Simulation summary

Q: What does PBEsol give for trigonal MgZn5SeTe5 (space group P3m1, #156)?
A: The direction-averaged hole mass mh (harmonic mean) is 0.231 m_0.